Within optB86b-vdW, a 4-layer GaS slab stacked AbbA BccB AbbA BaaB from bottom to top (site letters run upward through the stack, cations lowercase and anions uppercase) (remark: not checked against measurements) is found to have a site-averaged electrostatic potential difference φ_2 − φ_1 (layers indexed bottom to top) of -8.2 mV, a site-averaged electrostatic potential difference φ_3 − φ_2 (layers indexed bottom to top) of 16.0 mV and a site-averaged electrostatic potential difference φ_4 − φ_3 (layers indexed bottom to top) of -6.8 mV.
Within optB86b-vdW, a 3-layer stack of α-In2Se3 (fourfold side down) in AbBcA CaAbC BcCaB stacking (site letters run upward through the stack, cations lowercase and anions uppercase) (remark: not checked against measurements; rough, as the gap is nearly or fully closed) is found to have a site-averaged electrostatic potential difference φ_2 − φ_1 (layers indexed bottom to top) of -656.3 mV and a site-averaged electrostatic potential difference φ_3 − φ_2 (layers indexed bottom to top) of -609.6 mV.